At the r2SCAN level, β-PdCu (remark: doubtful) shows a DOS near E_F (about ±0.2 eV) of 0.587 states/eV per atom. According to r2SCAN, TaCd3 (space group Pm-3m) (-0.5% biaxial strain in the (001) plane) has a DOS near E_F (about ±0.2 eV) of 0.350 states/eV per atom, an average electron speed at the Fermi level of 5.581 10⁵ m/s, a strain energy per atom of 0.586 meV/atom and an average in-plane stress (tensile positive) of -0.815 GPa. At the optB86b-vdW level, Ga2CO (space group P3m1) shows a DOS near E_F (about ±0.2 eV) of 0.128 states/eV per atom. According to PBE, Zr2SiAs (space group Pmn2_1) has a DOS near E_F (about ±0.2 eV) of 0.442 states/eV per atom. At the PBEsol level, Pt3Cu (space group Pmmm) (under 5 GPa) shows a DOS near E_F (about ±0.2 eV) of 1.366 states/eV per atom. According to PBE, CuSnAl2S5 (space group P3m1) has a DOS near E_F (about ±0.2 eV) of 0.318 states/eV per atom. At the PBEsol level, PdAu (space group R-3m) ((0001) biaxial strain, ε = +0.5%) (remark: doubtful) shows a DOS near E_F (about ±0.2 eV) of 0.662 states/eV per atom. According to PBE, Ga2Al3As4Bi (space group R3m) has a DOS near E_F (about ±0.2 eV) of 0.050 states/eV per atom. According to WC, Sr2PbNbO6 (space group P4/mmm) (lattice parameters set to Sr2TiNbO6 values) has a DOS near E_F (about ±0.2 eV) of 0.240 states/eV per atom. At the LDA level, Zr3Fe4Sb2 (space group P-62m) shows a DOS near E_F (about ±0.2 eV) of 0.804 states/eV per atom. At the LDA level, iron(III) oxide (space group R-3c) shows a DOS near E_F (about ±0.2 eV) of 0.771 states/eV per atom, a spin polarization around the Fermi energy of -98.25 % and a maximum atom-resolved spin moment of 0.922 μB. Experiment gives Fe2O3 (α, corundum, R-3c) an ordered moment of 5 μB (for Fe, approximate, neutron diffraction). At the PBE level, PtCu5Al2 (space group R-3m) (under 4 GPa) shows a DOS near E_F (about ±0.2 eV) of 0.264 states/eV per atom.